{"compound": "KLiTa2O6", "space_group": "R3", "system": "-1.5% biaxial strain in the (0001) plane", "method": "DFT-PBE", "computed E_g (direct) [eV]": 3.083}